Computed values

Compound, Symmetry, Case, Theory, Remark, Ionization energy [eV]
magnesium imide (MgNH), "P6/m, #175", "(10-10) face, outermost layer H, subsurface MgN, from the bulk band edges", r2SCAN meta-GGA, -, 4.60
(10-14)-oriented TlTbSe₂ surface, "R-3m, #166", "outermost layer Se, subsurface TlTb, from the bulk band edges", HSE06 hybrid DFT, 4f levels left out, 4.26